With LAK on r2SCAN geometries, we obtain for a Zn atom (bonded to 5 O at 1.96 to 2.16 Å) in a-InGaZnO4 at a low density of 5.24 g/cm³ (quenched, defect-free, sample ID 2) (remark: such values missed their lab check; a learned potential made the glass) a ⁶⁷Zn quadrupole coupling constant (C_Q) of 12.6 MHz.